Task: estimate the r²SCAN result for vacant O site in amorphous InGaZnO4 (3 K/ps quench) (simulation cell of 168 atoms, sample ID 5, Fermi level at the conduction band bottom, energies vs. ½O2) (remark: a learned potential made the glass; not checked against measurements).
Answer: E_f + Em (lowest formation energy, long-range migration barrier), q = +2 3.59 eV

Task: estimate the HISS result for interstitial H in amorphous In-Ga-Zn-O with an In:Ga:Zn atomic ratio of 2:1:1 (simulation cell of 171 atoms, sample ID 1, Fermi level at the conduction band bottom, energies vs. ½H2) (remark: a learned potential made the glass; the activation energy is too high, to judge by measurements).
Answer: E_f + Em (lowest formation energy, long-range migration barrier), q = +1 0.51 eV

Q: What does HSE give for interstitial H in amorphous In-Ga-Zn oxide (In:Ga:Zn = 3:1:2) (mean over samples, Fermi level at the conduction band minimum, against ½H2) (remark: a learned potential made the glass; the activation energy is too high, to judge by measurements)?
A: The E_f + Em (lowest formation energy, long-range migration barrier), q = +1 is -0.01 eV.

Task: estimate the DD-PBE0 result for interstitial H in amorphous In-Ga-Zn oxide (In:Ga:Zn = 2:3:1) (174-atom sample no. 3, Fermi level at the conduction band minimum, against ½H2) (remark: a learned potential made the glass; the activation energy is too high, to judge by measurements).
Answer: E_f + Em (lowest formation energy, long-range migration barrier), q = +1 0.93 eV

Q: What does DD-PBE0 give for H_i defect in amorphous In-Zn oxide, cation ratio In:Zn = 1:5 (simulation cell of 150 atoms, sample ID 2, Fermi level at the conduction band bottom, energies vs. ½H2) (remark: a learned potential made the glass; the activation energy is too high, to judge by measurements)?
A: The E_f + Em (lowest formation energy, long-range migration barrier), q = +1 is 0.32 eV.

Task: estimate the HISS result for H_i defect in amorphous Ga-Zn oxide, cation ratio Ga:Zn = 2:1 (simulation cell of 168 atoms, sample ID 7, Fermi level at the conduction band bottom, energies vs. ½H2) (remark: a learned potential made the glass; the activation energy is too high, to judge by measurements).
Answer: E_f + Em (lowest formation energy, long-range migration barrier), q = +1 1.33 eV

Task: estimate the DD-PBE0 result for vacant O site in amorphous Ga–Zn oxide (Ga:Zn = 1:2) (simulation cell of 156 atoms, sample ID 3, Fermi level at the conduction band bottom, energies vs. ½O2) (remark: a learned potential made the glass; not checked against measurements; corrected for the glass's own relaxation).
Answer: E_f + Em (lowest formation energy, long-range migration barrier), q = +2 5.67 eV

Task: estimate the r²SCAN result for interstitial H in amorphous In-Ga oxide (In:Ga = 3:1) (180-atom sample no. 6, Fermi level at the conduction band minimum, against ½H2) (remark: a learned potential made the glass; the activation energy is too high, to judge by measurements).
Answer: E_f + Em (lowest formation energy, long-range migration barrier), q = +1 -0.14 eV